DFT results

ωB97X-D3(BJ) run on transition state of the gas-phase oxygen transfer Rh(acac) + N2O → RhO(acac) + N2, triplet path; acac: acetylacetonate finished: order of the breaking nitrogen-oxygen bond from Mayer analysis = 1.20, d(Rh–O) of the forming bond = 2.14 angstrom, Mayer bond order between the bond-forming Rh and O atoms = 0.34